With r2SCAN+D3(BJ), we obtain for a neutral S-on-Ga antisite (site 3 of 3) in In5Ga3Se5S3 in P3m1 (48-atom cell) an average outward breathing displacement of the defect's nearest neighbours of 0.227 Å and a maximum host-atom displacement Δr_max of 0.502 Å.